Simulation summary

- Sr4Ir2Pt2C3N (Fmmm, No. 69): r2SCAN+SOC (remark: doubtful: the cell and its end members may not have kept one structure) mixing energy relative to Sr2IrPtN2 and Sr2IrPtC2 in the Pmmm structure -36.25 meV/atom